With r²SCAN+rVV10, we obtain for a 2D slab of monoclinic Bi4Sb2STe8 in C2/m, monoclinic (2 layers) a calculated band gap of 0.70 eV.
With GW (G0W0@PBE), we obtain for 3C-gallium monophosphide a calculated band gap of 2.05 eV. In the lab, GaP (F-43m) shows a band gap of 2.27 eV (zincblende, 300 K).
With LDA, we obtain for a (100) slab of rutile-type tungsten(IV) oxide (9.9 Å film) an average distance from each atom to its closest neighbor of 1.926 Å, an extent of the slab's atomic coordinates along the surface normal of 10.00 Å and a shortest interatomic distance of 1.874 Å.
With r2SCAN, we obtain for Ge substituting for In (site 2 of 2) in In2GaP3 in P3m1 (1 in 8) (remark: doubtful) an energy of substitution of 1.42 eV.
Calculations on a sheet of NbS2Cl2 in C2/m (1 layer) with rev-vdW-DF2 yield a calculated band gap of 1.61 eV. Experiment gives bulk NbS2Cl2 (C2/m) a band gap of 1.89 eV (single crystal, 298 K, indirect, optical absorption).
Calculations on rhombohedral CoPd in R-3m, rhombohedral with PBE yield a volume per atom of 13.4 Å^3/atom.
With LDA, we obtain for the neutral germanium vacancy in trigonal Pt6Ge2Si in P31m, trigonal (27-atom cell) an average outward movement of the atoms coordinating the defect site of -0.080 Å and a largest displacement of a host atom of 0.527 Å.
With HSEsol, we obtain for a (100) slab of tetragonal Na4MgTe2Cl2 in I4/mmm, tetragonal (11.8 Å film) a calculated band gap of 2.13 eV.